Calculated properties

rock-salt SrO (space group Fm-3m), -1.2% biaxial strain in the (110) plane | rigid-ion Morse (force field) | energy relative to the unstrained cell: 2.190 meV/atom | mean in-plane stress, positive in tension: -1.746 GPa
V2Ir3Ga (space group P4/mmm) | r2SCAN | density of states within about 0.2 eV of the Fermi level: 0.766 states/eV per atom | Drude plasma energy (mean over directions): 5.830 eV | Drude plasma energy (in the basal plane): 6.175 eV | Drude plasma energy (along c): 5.070 eV | resistivity times mean free path, ρλ (mean over directions): 7.877 10⁻¹⁶ Ω m² | resistivity times mean free path, ρλ (in the basal plane): 6.775 10⁻¹⁶ Ω m²